the cobalt tin bromide CoSnBr6 [C2/c] was studied in r²SCAN+U+rVV10, where its VBM-referenced center of mass of the occupied Br 4p partial DOS equals -1.66 eV. Within r2SCAN meta-GGA, ordered ZnSiAs1.5P0.5 [C2] is found to have a VBM-referenced center of mass of the occupied As 4p partial DOS of -3.05 eV, a 3p orbital population per P atom (occupied states) of 4.1 and a VBM-referenced center of mass of the occupied P 3p partial DOS of -3.46 eV. the sodium indium vanadium chloride Na2InVCl6 [P1] was studied in r²SCAN+U+rVV10, where its VBM-referenced center of mass of the occupied Cl 3p partial DOS equals -2.95 eV. Within r²SCAN+rVV10, the cesium bismuth mercury chloride CsBiHgCl6 [P312] is found to have a VBM-referenced center of mass of the occupied Hg 5d partial DOS of -5.01 eV, a 3p orbital population per Cl atom (occupied states) of 5.6 and a VBM-referenced center of mass of the occupied Cl 3p partial DOS of -1.46 eV. the potassium tin sulfide KSnS4 [P21/c] was studied in r²SCAN+rVV10, where its VBM-referenced center of mass of the occupied S 3p partial DOS equals -2.80 eV. Within r²SCAN+rVV10, stannite Cu2CdSiTe4 [I-42m] is found to have a VBM-referenced center of mass of the occupied Te 5s partial DOS of -11.78 eV, a 5p orbital population per Te atom (occupied states) of 4.6 and a VBM-referenced center of mass of the occupied Te 5p partial DOS of -3.31 eV. the thallium manganese bromide TlMnBr3 [Pnma] was studied in r²SCAN+U+rVV10, where its VBM-referenced center of mass of the occupied Br 4p partial DOS equals -2.16 eV. H2 S1 Tl2 [C2/m] was studied in r²SCAN+rVV10, where its VBM-referenced center of mass of the occupied S 3p partial DOS equals -1.96 eV.